Calculations on MoS2 [P-6m2] with r2SCAN+rVV10 yield a computed bandgap of 1.11 eV.

With r²SCAN, we obtain for yttrium hexacyanocobaltate (YCo(CN)6) [P63/mmc] a per cent change in a-axis length for a unit-cell volume change of 1 per cent of 0.50 and a percentage lattice strain Δc/c at 1% volume dilatation of -0.01.

Calculations on ordered TiGe0.75Si0.25 [P21/m] with r²SCAN yield a highest phonon energy ħω_max of 51 meV.

Calculations on TlTi2C MAX phase with r2SCAN+SOC (remark: The undoped crystal's own electrons and holes change the coefficient by 10 μV/K or more up to 10²¹ per cm³ at 300 K, up to 10²¹ at 600 K and up to 10²¹ at 900 K, and the second set's often at heavier doping and lower temperature too. Those values hang on the overlap, and on giving electrons and holes the same relaxation time. r2SCAN can close a real gap. HSE06 gives these bands no gap) yield an undoped electrical conductivity over relaxation time along the a axis at 300 K of 340 ×10¹⁸ per Ω m s, an undoped electrical conductivity over relaxation time along the a axis at 600 K of 340 ×10¹⁸ per Ω m s, an undoped electrical conductivity over relaxation time along the a axis at 900 K of 340 ×10¹⁸ per Ω m s, a conductivity-to-relaxation-time ratio (undoped, c direction, 300 K) of 56 ×10¹⁸ per Ω m s, a conductivity-to-relaxation-time ratio (undoped, c direction, 600 K) of 58 ×10¹⁸ per Ω m s and a conductivity-to-relaxation-time ratio (undoped, c direction, 900 K) of 59 ×10¹⁸ per Ω m s.

With r²SCAN, we obtain for PtBiSbO6 [P-31c] a heat of formation of -1.21 eV atom⁻¹.

Calculations on lanthanum fluorosulfide (LaSF) [P63/mmc] (at T = 600 K) with r²SCAN yield a wavenumber below which vibrational modes carry 50% of the heat current of 82 cm^-1 and a wavenumber below which vibrational modes carry 90% of the heat current of 172 cm^-1.

With r²SCAN, we obtain for Sb2O5 [C2/c] a per cent change in a-axis length for a unit-cell volume change of 1 per cent of 0.29, an axial strain εb (%) at a volume strain of 1% of 0.40 and a percentage lattice strain Δc/c at 1% volume dilatation of 0.26.

Calculations on hole carriers in MgSrBaP2 [Cmc21] with HSE06+SOC yield a thermopower S with 1e+18 carriers/cm³ at 600 K of 614 μV/K, a thermopower S with 1e+19 carriers/cm³ at 600 K of 418 μV/K, a thermopower S with 1e+20 carriers/cm³ at 600 K of 235 μV/K and a thermopower S with 1e+21 carriers/cm³ at 600 K of 100 μV/K.